Calculated properties

Task: estimate the HSE06 result for Fe on Ti's site in rutile TiO2 in P42/mnm (charge +2, spin 2, about Cs symmetry, nucleus: Ti with 6 O at 1.86 to 2.08 Å, 2.98 Å from the atom with the most spin) (remark: hardly checked against measurements for such a metal).
Answer: ⁴⁷Ti Fermi contact term a_iso -1.93 MHz and dipolar hyperfine constant T for ⁴⁷Ti (A∥ = a_iso + 2T) -0.42 MHz